Calculations on monoclinic BaPdNpTe₃ (#11) with r2SCAN+rVV10 yield a volume of 34 Å³ per atom. Calculations on tetragonal Cu₂NiO₄ (#88) with r2SCAN+U yield a volume of 10 Å³ per atom. With r2SCAN, we obtain for Rb2AgHgF6 (Fm-3m) a volume of 18 Å³ per atom. With r2SCAN, we obtain for Ta3Nb8 (C2/m) a volume of 18 Å³ per atom. Calculations on tetragonal SrPtBi (#109) with r2SCAN+rVV10 yield a volume of 28 Å³ per atom. Calculations on monoclinic Ba₈In₂Si (#12) with r2SCAN yield a volume of 45 Å³ per atom. With r2SCAN, we obtain for tetragonal CaIrPtSi₂ (#119) a volume of 17 Å³ per atom. With r2SCAN, we obtain for tetragonal Cu₃Ag₄ (#139) a volume of 15 Å³ per atom.